First-principles data

* CuAu-I Ga0.5Al0.5As, Mo substitutional on Al, ordered phase of the alloy: DD-RSH-CAM nearest-neighbor Mo-As distance (charge state +1) 2.46 Å, Mo off-site displacement, q = +1 0.03 Å, nearest-neighbor Mo-As distance (charge state 0) 2.50 Å, Mo off-site displacement, q = 0 0.12 Å, nearest-neighbor Mo-As distance (charge state -1) 2.52 Å, Mo off-site displacement, q = -1 0.09 Å